## (10-10)-oriented hexagonal SrHgSn surface [P6_3mc], outermost layer half a layer of Sr, subsurface HgSn
r²SCAN results
scalar surface stress ½ Tr f (positive if tensile): 0.3 N/m